DFT results

* Ga3As2N (space group Cmc21): r²SCAN bulk modulus 100 GPa
* CoNi3Al3 (space group Imm2), (100) surface, 4.0 Å film: r²SCAN+rVV10 magnetic moment 0.37 μB/atom
* KLi2As(010) surface (space group Pmmn), 9.9 Å thin film: GGA-PBEsol surface energy 0.43 J/m2
* ScZnIn (space group P-62m): GGA-PBEsol density of states within about 0.2 eV of the Fermi level 0.728 states/eV per atom, shear modulus (Hill average) 41.26 GPa, Young's modulus (Hill average) 105.5 GPa, elastic constant C11 140.6 GPa, elastic constant C12 38.01 GPa, elastic constant C13 66.90 GPa
* K2HOBr(100) surface (space group P21/m), 19.0 Å thin film: HSE calculated band gap 4.79 eV
* Li2CdSiTe3Se (space group Cm): PET-OMAD-S (machine-learned potential) transverse speed of sound in a polycrystal 1.603 km/s, elastic Debye temperature 176.4 K
* VPt2S3Se3 (space group Cm): rev-vdW-DF2 magnetic moment 0.11 μB/atom
* MgCd2Se3 (space group P1), Cl_Se (site 1 of 6), site fraction 1/12: r²SCAN lattice constant a 4.314 Å, lattice constant b 7.497 Å, lattice constant c 11.48 Å, mean distance from the doped site to its 4 nearest neighbours 2.828 Å, change in volume per atom 2.191 %
* CN (space group Pnnm): r²SCAN calculated smallest direct gap 4.972 eV
* CuNbO3(010) surface (space group P-1), 18.0 Å thin film: HISS (remark: doubtful: it includes the strain energy of another functional's geometry) surface energy 0.61 J/m2
* LiAlO2 (space group I41/amd), (110) surface, 9.6 Å film: r²SCAN electron affinity 1.58 eV
* Na2LiRhH6 (space group Fm-3m), neutral V_Na, pure-element reservoirs, 40-atom supercell: GGA-PBEsol formation energy 3.81 eV
* CsAgO (space group I4/mmm), neutral O interstitial, 36-atom cell, from the pure elements: r²SCAN+rVV10 (remark: doubtful: it includes the strain energy of another functional's geometry) formation energy 0.01 eV
* Ti3Ta2NbRu6 (space group P4mm), W_Ta (site 2 of 2), site fraction 1/4: optB88-vdW density of states within about 0.4 eV of the Fermi level 0.868 states/eV per atom
* TiCo2Pt (space group P42/mmc): r²SCAN (remark: doubtful) density of states within about 0.4 eV of the Fermi level 0.514 states/eV per atom, spin polarisation near the Fermi level -81.09 %, largest spin moment on one atom 1.427 μB
* FeCo5Ge3 (space group P63/mcm), neutral Ge-on-Fe antisite, 36-atom cell: PBEsol+DMFT largest lasting moment of a d shell in the paramagnet 2.371 μB, largest instantaneous moment of a d shell 2.603 μB
* ZnAl(100) surface (space group P4/nmm), 7.0 Å thin film: GGA-PBEsol surface energy 1.06 J/m2
* Ba4SiGe7 (space group R3): PET-OMAD-S (machine-learned potential) volume 26.9 Å³/atom
* Pb6S5 (space group C2/m): PET-MAD-S 1.6 (machine-learned potential) lowest optical phonon at the zone centre (negative if imaginary) -60.75 cm⁻¹
* MgSc4Ir2Cu (space group R-3m), neutral Ir_Sc (next to 1 Cu, 4 Ir, 3 Mg and 6 Sc), calculated in a cell of 32 atoms: r²SCAN density of states within about 0.4 eV of the Fermi level 0.597 states/eV per atom
* MoNi2 (space group P6/mmm), Co_Ni, site fraction 1/24: GGA-PBEsol density of states within about 0.4 eV of the Fermi level 1.199 states/eV per atom
* Co2AuS4 (space group I41/amd), neutral Co vacancy, 28-atom cell, from the pure elements: GAM (remark: doubtful: it includes the strain energy of another functional's geometry) formation energy 2.10 eV
* CaOCl, freestanding sheet: HISS electron affinity 2.85 eV
* HfTaMn2 (space group P4/mmm): GGA-PBEsol elastic constant C12 123.1 GPa, elastic constant C13 120.6 GPa, elastic constant C33 388.6 GPa, elastic constant C44 68.74 GPa, largest spin moment on one atom 0.258 μB, Poisson's ratio (Hill average) 0.312